| formula | space group | case | theory | remark | result | experimental value |
|---|---|---|---|---|---|---|
| orthorhombic SnSiGe2 | Pmm2 | 2 GPa | PET-MAD-S 1.6 (machine-learned potential) | without LO-TO splitting | top zone-centre optical mode 374 cm⁻¹ | - |
| zeta-Ta4C3 | - | - | DFT-PBE | - | density of electronic states g(E) within roughly 0.2 eV on either side of the Fermi level 0.289 states/eV per atom | - |
| tetragonal titanium vanadium silicide (TiV4Si3) | I4/mcm | - | PET-OMAD-S (machine-learned potential) | - | formation energy -0.6 eV atom⁻¹ | - |
| orthorhombic WNbGe2Si2 | Amm2 | - | DFT-PBE | - | density of electronic states g(E) within roughly 0.4 eV on either side of the Fermi level 0.296 states/eV per atom | - |
| 1T-HfS2 | P-3m1 | - | DFT (LDA) | - | calculated energy gap 0.7 eV | band gap = 2.0 eV (indirect) |
| monoclinic Mo2SSe2Te | Pm | - | r2SCAN+D3(BJ) | - | min. S–1NN distance 2.417 Å; longest S bond length in the first coordination shell 2.429 Å | - |
| β-CoAl | - | - | DFT-PBE | - | formation energy -0.6 eV atom⁻¹ | formation enthalpy = -26 kcal/mol (298 K) |
| K3Cl2Br | P-3m1 | -1% biaxial strain in the (0001) plane | DFT-PBE | - | mean atomic volume 30 Å3/atom | - |
| cubic barium manganese molybdenum oxide (Ba2MnMoO6) | Fm-3m | (001) plane strained biaxially by +3% | hybrid DFT (HSE06) | - | magnetic moment 0.5 μB/atom | - |
| Ti2NF2Cl | Pmmm | -2% uniaxial strain along [010] | PET-OMAD-S (machine-learned potential) | - | strain-induced change in total energy 5.679 meV per atom; longitudinal stress in uniaxial tension (+) or compression (−) -6.757 GPa | - |
| Sn2GeSi5 | Cmm2 | - | DFT-PBEsol | - | unit-cell parameter a 8.077 Å; lattice parameter b 8.104 Å; c-axis lattice parameter 5.766 Å; density 3.964 g/cc; average nearest-neighbour interatomic distance 2.441 Å | - |
| hexagonal InB5P6 | P-62m | - | PBE+D3(BJ) | - | density 2.907 g/cc; average nearest-neighbour interatomic distance 1.912 Å; unit-cell parameter a 5.839 Å; c-axis lattice parameter 6.862 Å; ⟨d_NN⟩ (In site, 3-fold coordination) 2.302 Å | - |